Computed values

DFT-r2SCAN predicts that Lu2Co15Ru2 (R-3m) has a max. atomic moment of 1.92 μ_B, a volume magnetization μ0M of 1.36 T, an absolute DOS spin polarization at EF of 50 % and a magnetic energy difference ΔE = E_other − EFM (lowest-energy other order) of 173 meV per magnetic atom.